{"compound": "NaHgSbS4", "space_group": "I-4", "system": "in the NaHgPS4 lattice", "method": "DFT-r2SCAN", "remark": "without LO-TO splitting", "top optical phonon [cm⁻¹]": 385}
{"compound": "Al3Ga2N4As", "space_group": "R3m", "method": "DFT-r2SCAN", "remark": "without LO-TO splitting", "top optical phonon [cm⁻¹]": 820}
{"compound": "Hg2Mg2Se3Te", "space_group": "P-4m2", "system": "+1.6% isotropic strain within the (100) plane", "method": "DFT-PBEsol", "remark": "doubtful: differences from other cells or methods may come from unequal k-meshes, smearings or other settings; without LO-TO splitting", "top optical phonon [cm⁻¹]": 284}
{"compound": "In3AlP2As2", "space_group": "Amm2", "system": "under uniaxial strain of +1.5% in the [001] direction", "method": "DFT-PBEsol", "remark": "without LO-TO splitting", "top optical phonon [cm⁻¹]": 362}
{"compound": "Hf2WAl3", "space_group": "R-3m", "system": "under uniaxial strain of +3% in the [0001] direction", "method": "HISS", "remark": "without LO-TO splitting", "top optical phonon [cm⁻¹]": 503}
{"compound": "In2Al2PAs3", "space_group": "R3m", "method": "DFT-r2SCAN", "remark": "without LO-TO splitting", "top optical phonon [cm⁻¹]": 373}
{"compound": "Rb2YSbTe4", "space_group": "P2/m", "system": "in the K2YSbTe4 lattice", "method": "DFT-PBEsol", "remark": "without LO-TO splitting", "top optical phonon [cm⁻¹]": 175}
{"compound": "KSrSb", "space_group": "F-43m", "method": "DFT-r2SCAN", "remark": "without LO-TO splitting", "top optical phonon [cm⁻¹]": 133}